Calculated properties

| formula | system | functional | remark | oxygen-17 quadrupolar coupling C_Q [MHz] |
|---|---|---|---|---|
| amorphous InGaZnO4 | O atom (bonded to 1 In, 1 Ga and 2 Zn; 3.62 Å from the defect) at interstitial H (charge -1; as H on metal; nearest metals In at 1.9 Å, In at 1.9 Å, Ga at 2.8 Å, Ga at 2.8 Å and Zn at 3.2 Å) | HSE06 on r2SCAN geometries | such values missed their lab check; a learned potential made the glass; usually not the lowest form at this charge; includes a lasting rearrangement of the glass; the sign means little, as η is near 1 | 1.72 |